{"formula": "cubic perovskite RbHgF3", "sg": "Pm-3m, No. 221", "xc": "r²SCAN", "mean atoms-in-molecules (AIM) charge on Rb [e]": 0.92, "mean atoms-in-molecules (AIM) charge on Hg [e]": 1.32, "mean atoms-in-molecules (AIM) charge on F [e]": -0.75}
{"formula": "IrCu4Zn", "sg": "Cmmm, No. 65", "xc": "r²SCAN", "mean atoms-in-molecules (AIM) charge on Ir [e]": -0.75, "mean atoms-in-molecules (AIM) charge on Cu [e]": 0.07, "mean atoms-in-molecules (AIM) charge on Zn [e]": 0.47}